Simulation summary

Rb₃LaCl₆ (#148) by r2SCAN+rVV10 => mean Bader basin volume (Rb) 28.7 Å³, mean Bader basin volume (La) 20.6 Å³, mean Bader basin volume (Cl) 37.8 Å³
CsMg₄Mn₆O₁₅ (#229) by r2SCAN+U => mean Bader basin volume (Cs) 30.4 Å³, mean Bader basin volume (Mg) 4.6 Å³, mean Bader basin volume (Mn) 7.1 Å³, mean Bader basin volume (O) 13.1 Å³
Tl₃La₂CeS₆ (#12) by r2SCAN+rVV10 => mean Bader basin volume (Tl) 31.3 Å³, mean Bader basin volume (La) 21.3 Å³, mean Bader basin volume (Ce) 20.6 Å³, mean Bader basin volume (S) 31.0 Å³
LiNbTe₃O₁₂ (#3) by r2SCAN => mean Bader basin volume (Li) 3.4 Å³, mean Bader basin volume (Nb) 9.1 Å³, mean Bader basin volume (Te) 8.6 Å³, mean Bader basin volume (O) 14.7 Å³